Calculated properties

crystal & system & functional & remark & overall barrier (largest rise from any state to a later one, desorption included) [eV] \\
\hline
OH-covered amorphous SiO$_2$ (4.1 nm⁻²) & etch step (*O)2SiF(OH) + HF(g) + NH3(g) → (*O)SiF2(OH) + *OH + NH3(g) (HF breaking the Si-O back bond, with NH3 as the proton's relay), initial first coordination shell of one Si: F at 1.59 Å and O at 1.59, 1.61, 1.63 Å, in-plane cell area 1.45 nm² & ωB97M-V//r2SCAN+rVV10 with a CCSD(T) cluster correction & r2SCAN+rVV10 missed its lab check on barriers; a better way to the gas may need less; one patch of a glass that a learned potential made; one site of one small amorphous model; the reference surface relaxed to a lower form; the surface is metastable, as it has a lower form & 0.98 \\
H-terminated Si(110) & reaction SiH3(g) + H* → SiH4(g) (abstraction by a radical) at a surface Si atom, lateral cell area of 1.25 nm² & HSE06-D3(BJ)//r2SCAN+rVV10 with a ωB97M-V cluster correction & r2SCAN+rVV10 missed its lab check on barriers; no saddle was found; the barrier from the intact adsorbed state is unknown & 0.20 \\